DFT results

formula; space group; method; bulk modulus K [GPa]
Zr2IrP; P21/m; r²SCAN; 166
MoNi6Pd; P4/mmm; r²SCAN; 223
ScCo2IrB; P4/mmm; r²SCAN; 174
MnNiCuGa; F-43m; r²SCAN; 147
MgNiGeO4; Imma; r2SCAN+U; 177
La2PdAu3Ga4; P-4m2; r²SCAN; 103
Zr4RhPd; P4/mmm; r²SCAN; 134
Li(O2)4; R-3m; r²SCAN; 19
Bi4As2S3; P-3m1; r2SCAN+rVV10; 44
TaRu3Si2; P4/mmm; r²SCAN; 277
Cu6AlGe; Pmm2; r²SCAN; 148
Ni8Ir; I4/mmm; r²SCAN; 231
ZrMn6Ge6; P6/mmm; r²SCAN; 144
Ir2InGa2; P4/mbm; r²SCAN; 180
Nb5Mo4; I4/mmm; r²SCAN; 217
FeAl3; Cmcm; r²SCAN; 117
ZrWAl; Imma; r²SCAN; 167
FeNiAs; Pm; r²SCAN; 140
Sr3Cu2; R-3; r²SCAN; 22
sarcopside Fe3(PO4)2; P21/c; r2SCAN+U; 98
SrLaPt2Ga2; P-3m1; r²SCAN; 76
InVF3; C2/m; r2SCAN+U+rVV10; 23
Ba2GaSb2; Ibam; r2SCAN+rVV10; 35
NbVAl2; P4/mmm; r²SCAN; 143